{"formula": "La3AsS3", "sg": "#161", "xc": "derived from a search for surface states (r2SCAN+rVV10)", "surface-to-bulk band gap ratio (semilocal DFT) [%]": 100}